Simulation summary

Crystal; Space group; System; Theory; Remark; Result
GaAl7P4As4; P1; neutral vacancy on the Al sublattice (V_Al) (site 6 of 7), 32-atom host supercell; PBEsol+SOC; doubtful: the moment doesn't fit the electron count, so bands are partly filled on this k-mesh; "total magnetic moment per cell 1.184 μ_B; largest on-site spin moment 0.178 μ_B; maximum absolute local orbital moment 0.004 μ_B"
Ra2MgSb2; Ibam; neutral Sb interstitial, 30-atom cell; TPSS; doubtful: the moment doesn't fit the electron count, so bands are partly filled on this k-mesh; "total magnetic moment per cell 0.833 μ_B; largest on-site spin moment 0.143 μ_B"
Tl2MnCl2Br4; I4/mmm; neutral Cl interstitial (Cl_i), 36-atom host supercell; PBEsol; doubtful; total magnetic moment per cell 13 μ_B
NaPbIrH6; F-43m; Sb substitutional on Pb (Sb_Pb), substitution level 1/4; v2-sregTM; -; "total magnetic moment per cell 0.997 μ_B; largest on-site spin moment 0.257 μ_B"